Computed values

formula & case & method & remark & minimum C-Hf distance between adsorbate C and surface Hf [angstrom] & minimum C-O distance between adsorbate C and surface O [angstrom] & largest change in C–C bond distance upon adsorption [angstrom] & largest change in d(C–H) from the free to the adsorbed molecule [angstrom] \\
\hline
C2H4 precursor or reactant on an unpassivated monoclinic HfO2(001) surface & adsorbed as the whole molecule, 0.95 per square nanometre & r2SCAN+rVV10 & the surface is metastable, as it has a lower form; a bond of the surface opens & 2.28 & 1.46 & 0.197 & 0.021 \\